Hf2ZrRu3Ge2Si [Amm2] was studied in hybrid DFT (HSE06), where its volume per atom equals 15.9 Å^3/atom.
Within DFT (PBEsol), TaNb$_2$Mo$_5$ [Fmmm, No. 69] is found to have a volume per atom of 16.1 Å^3/atom.
SrCa$_2$Te$_3$ [Immm, No. 71] was studied in DFT (LDA), where its volume per atom equals 31.5 Å^3/atom.
Within DFT (r2SCAN), Pt$_5$Ag$_4$ [I4/mmm, No. 139] is found to have a volume per atom of 16.0 Å^3/atom.
Ca$_4$Cu$_3$AgTe$_4$F$_4$ [I$\bar{4}$2m, No. 121] was studied in DFT (PBEsol), where its volume per atom equals 18.8 Å^3/atom.
BiSb3S2Se2Te2 [Pm] was studied in rev-vdW-DF2, where its volume per atom equals 28.7 Å^3/atom.
IrRh$_5$Sn$_8$ [P$\bar{1}$, No. 2] was studied in SevenNet-0 (machine-learned potential), where its volume per atom equals 20.4 Å^3/atom.
Within mBEEF, Cs$_2$GeCl$_5$I [I4mm, No. 107] is found to have a volume per atom of 34.9 Å^3/atom.
Within DFT (PBEsol), Pt$_2$Pd$_4$In [C2/m, No. 12] is found to have a volume per atom of 15.2 Å^3/atom.
Within DFT (r2SCAN), Li$_4$SeO$_5$ [C2/c, No. 15] is found to have a volume per atom of 9.6 Å^3/atom.
Within r2SCAN+D3(BJ)-ATM, Ca$_2$Ir$_2$InSn$_3$ [Cm, No. 8] is found to have a volume per atom of 22.0 Å^3/atom.
Fe$_5$NiAl$_6$ [Cmmm, No. 65] was studied in PET-OMat-S (machine-learned potential), where its volume per atom equals 11.8 Å^3/atom.
YTlSeTe [P-6m2] was studied in PET-OMAD-S (machine-learned potential), where its volume per atom equals 30.3 Å^3/atom.
Ti$_4$Cu$_3$PtAl$_8$ [I4/mmm, No. 139] was studied in MACE-MPA-0 (machine-learned potential) (remark: doubtful: it relaxed to a cell whose proportions differ from the given one's by over 8%), where its volume per atom equals 14.7 Å^3/atom.
ordered Mg$_{0.5}$Hg$_{0.5}$S [Pmc2$_1$, No. 26] was studied in hybrid DFT (HSE06), where its volume per atom equals 24.3 Å^3/atom.
Within DFT (r2SCAN), TiTaPt$_2$Al$_4$ [Pmm2, No. 25] is found to have a volume per atom of 15.4 Å^3/atom.
Within DFT (PBEsol), Ti$_4$Co$_3$IrAs$_4$ [P$\bar{4}$3m, No. 215] is found to have a volume per atom of 14.9 Å^3/atom.
Pd$_5$Sn [R32, No. 155] was studied in rev-vdW-DF2, where its volume per atom equals 16.1 Å^3/atom.
ordered Al$_{0.25}$In$_{0.75}$N [Pm$\bar{3}$m, No. 221] was studied in hybrid DFT (HSE06), where its volume per atom equals 11.6 Å^3/atom.
Within PET-OMat-S (machine-learned potential), FeCo$_2$B [Pna2$_1$, No. 33] is found to have a volume per atom of 9.5 Å^3/atom.
Sc$_{10}$BC [C2/m, No. 12] was studied in DFT (PBEsol), where its volume per atom equals 21.1 Å^3/atom.
ordered Ca$_3$Sn$_{0.5}$Si$_{0.25}$Ge$_{0.25}$O [Pmm2, No. 25] was studied in DFT (r2SCAN), where its volume per atom equals 21.7 Å^3/atom.
Within DFT (PBEsol), Ru$_2$Pt$_2$NiAl$_5$ [P4/mmm, No. 123] is found to have a volume per atom of 13.3 Å^3/atom.
Within DFT (r2SCAN), ordered Hf$_{0.25}$Zr$_{0.75}$SeH$_2$ [R3m, No. 160] is found to have a volume per atom of 12.3 Å^3/atom.